Simulation summary

Task: estimate the mBEEF result for the (100) facet of PbMgS<sub>2</sub> (space group C2/m, no. 12) (14.0-Å-thick slab).
Answer: electron affinity 3.05 eV

Task: estimate the DFT-HSE06 result for a neutral Bi vacancy in Mg2BiO4 (space group I41/amd) (28-atom cell) (remark: doubtful: the run may have ended in a false, metastable or unconverged electronic or spin state).
Answer: density of states within about 0.4 eV of the Fermi level 0.264 states/eV per atom

Q: What does DFT-r2SCAN give for a neutral Ga vacancy defect (VGa) (site 4 of 4) in AuGa₅Te₈ (space group C2) (56-atom supercell, referenced to the pure elements)?
A: The formation energy is 2.07 eV.

Task: estimate the HSE06+D3(BJ) result for neutral interstitial Rb (Rb<sub>i</sub>) in RbO<sub>8</sub> (space group P4/mmm, no. 123) (36-atom supercell, Rb-rich conditions) (remark: doubtful: it includes the strain energy of another functional's geometry).
Answer: formation energy -1.69 eV

Q: What does DFT-r2SCAN give for the (111) surface of Pd6Zn2B (space group Fm-3m) (18.3 Å film)?
A: The mean distance to the nearest neighbour is 2.200 Å, the distance between the film's outermost nuclei is 16.09 Å and the shortest distance between two atoms is 2.027 Å.

Task: estimate the MACE-MPA-0 (machine-learned potential) result for the (100) facet of CuAuZr (space group I4mm, no. 107) (3.4-Å-thick slab).
Answer: surface energy 1.60 J/m²

Q: What does DFT-r2SCAN give for the (110) facet of Ga<sub>4</sub>Rh<sub>5</sub>Fe (space group P4/mmm, no. 123) (4.2-Å-thick slab)?
A: The mean distance to the nearest neighbour is 2.557 Å, the distance between the film's outermost nuclei is 2.333 Å and the shortest distance between two atoms is 2.499 Å.

Q: What does DFT-PBEsol give for NbZrHf<sub>2</sub>N<sub>4</sub> (space group R-3m, no. 166)?
A: The volume is 11.3 Å³ per atom.